{"compound": "bare Co(0001)", "system": "surface Co atom (bonded to 9 Co, and to F of the adsorbate; level with the adsorbate-free surface's top heavy atom; one of 6 alike) beside reacted NF3 (split into N (on Co) and 3 × F (on Co)), coverage 1.19 per nm²", "method": "r²SCAN ΔSCF on r²SCAN+rVV10 geometries", "remark": "its lab check passed, but had no case like this; other products may be lower; about the mean of a spin-split line", "core-level Co 2p3/2 binding-energy shift (relative to the substrate's own line) [eV]": -0.04, "initial-state part of the Co 2p3/2 shift (relative to the substrate's own line) [eV]": -0.07, "final-state (screening) part of the Co 2p3/2 shift (relative to the substrate's own line) [eV]": 0.03}